(1 1 1) Fe3Co7 surface (No. 123) | r2SCAN | surface energy: 2.76 J m⁻²
Sr2GaTaO6 (I4/m) | HSE06 | magnetic moment: 0.00 μ_B/atom
ilmenite potassium metaantimonate | HSE06 | calculated direct gap E_g^dir: 4.59 eV | calculated energy gap including spin-orbit interaction: 4.40 eV
MnFe4 (No. 69) | revTPSS | average volume per atom: 10.8 Å^3/atom
Cu2BeGeTe4 (No. 82) | Meep, on r²SCAN+rVV10 with the gap of HSE06 | extinction ratio of the wire grid at 365 nm: 23.4 dB | wire-grid transmission for the passed polarisation at 365 nm: 68 %
NdTmTe3 (No. 62) | r²SCAN+rVV10 (remark: 4f moments left out) | magnetic moment: 0.00 μ_B/atom
MgNi4O8 (Imm2) | r²SCAN+U | magnetic moment: 0.15 μ_B/atom
Li3BiS3 (No. 148) | r2SCAN (remark: without LO-TO splitting) | highest phonon wavenumber at q = 0 (without LO–TO splitting): 388 1/cm